DFT results

YHf4OsAu4 (P4/m) | DFT-PBE | density: 14.88 g/cm³ | energy above competing phases: 84 meV/atom | cohesive energy: 5.60 eV/atom | states at Fermi level: 0.78 per eV per atom
ThSn2Se4 (I-42d) | r2SCAN+rVV10 | density: 7.14 g/cm³ | energy above competing phases: 101 meV/atom | cohesive energy: 4.49 eV/atom
HgNbO3 (R-3) | r2SCAN+U | density: 5.32 g/cm³ | energy above competing phases: 62 meV/atom
Th9Fe2As8 (R-3m) | DFT-PBE | density: 9.48 g/cm³ | energy above competing phases: 19 meV/atom | cohesive energy: 5.91 eV/atom | states at Fermi level: 0.63 per eV per atom
VCoB8 (P21/c) | DFT-PBE | density: 4.35 g/cm³ | energy above competing phases: 126 meV/atom | cohesive energy: 6.22 eV/atom | states at Fermi level: 0.37 per eV per atom
MgMoN2 (P63/mmc) | DFT-PBE | density: 6.28 g/cm³ | energy above competing phases: -203 meV/atom | cohesive energy: 5.47 eV/atom
K2ZnP2O7 (P42/mnm) | r2SCAN+rVV10 | density: 3.07 g/cm³ | energy above competing phases: -20 meV/atom | cohesive energy: 4.97 eV/atom
Cs2BiNbO6 (C2/m) | DFT-r2SCAN | density: 5.88 g/cm³ | cohesive energy: 4.67 eV/atom
Cs2Te (P63/mmc) | DFT-r2SCAN | density: 4.45 g/cm³ | energy above competing phases: 19 meV/atom | cohesive energy: 2.43 eV/atom [experimental value: Cs2Te (Pnma): density 4.3 g/cm³ (pycnometric)]
LaAsBr6 (P3) | DFT-r2SCAN | density: 4.02 g/cm³ | energy above competing phases: 40 meV/atom | cohesive energy: 3.21 eV/atom
Y7FeI12 (R-3) | r2SCAN+rVV10 | density: 5.02 g/cm³ | energy above competing phases: -4 meV/atom | cohesive energy: 4.00 eV/atom
perovskite BaUS3 | DFT-PBE | density: 5.55 g/cm³ | energy above competing phases: -3 meV/atom | cohesive energy: 5.22 eV/atom | states at Fermi level: 0.97 per eV per atom [experimental value: density 5.6 g/cm³ (GdFeO3 type, X-ray density, X-ray powder diffraction)]
Hf(AsO4)Cl (P4/n) | DFT-r2SCAN | density: 5.02 g/cm³ | energy above competing phases: 33 meV/atom | cohesive energy: 5.37 eV/atom
tetragonal SrCuO2 | DFT-r2SCAN | density: 5.78 g/cm³ | cohesive energy: 4.77 eV/atom [experimental value: SrCuO2 (Cmcm): density 5.32 g/cm³ (single crystal, X-ray density)]
Ag2PSe3 (P312) | r2SCAN+D4 | density: 5.71 g/cm³ | energy above competing phases: 36 meV/atom
NbVF6 (P-31c) | DFT-PBE | density: 3.82 g/cm³ | energy above competing phases: 68 meV/atom | cohesive energy: 5.22 eV/atom | states at Fermi level: 0.31 per eV per atom
SrCu2O4 (Fmmm), NM calculation | DFT-r2SCAN | density: 4.75 g/cm³ | cohesive energy: 4.44 eV/atom
Ho3Hg (Pm) | DFT-r2SCAN | density: 10.37 g/cm³ | states at Fermi level: 0.82 per eV per atom
LiAgI2 (P4/mmm) | DFT-r2SCAN | density: 5.40 g/cm³ | energy above competing phases: 37 meV/atom | cohesive energy: 2.55 eV/atom
Cu2MnCl4 (Cmmm) | DFT-r2SCAN | density: 3.78 g/cm³ | cohesive energy: 3.31 eV/atom
EuMnSi (Pnma) | DFT-PBE | density: 6.84 g/cm³ | energy above competing phases: 124 meV/atom | cohesive energy: 3.79 eV/atom | states at Fermi level: 0.81 per eV per atom
BaGeF6 (R-3m) | DFT-PBE | density: 4.61 g/cm³ | cohesive energy: 4.65 eV/atom [experimental value: density 4.56 g/cm³]
RuPS (P21/c) | r2SCAN+rVV10 | density: 6.09 g/cm³ | energy above competing phases: 88 meV/atom | cohesive energy: 5.14 eV/atom [experimental value: density 6.04 g/cm³ (arsenopyrite type, 298 K, X-ray density)]
α-quartz BeF2 | DFT-r2SCAN | density: 2.40 g/cm³ | cohesive energy: 5.36 eV/atom [experimental value: BeF2 (amorphous): density 1.986 g/cm³ (298 K); BeF2 (phase not stated): cohesive energy 5.13 eV per atom (heats of formation)]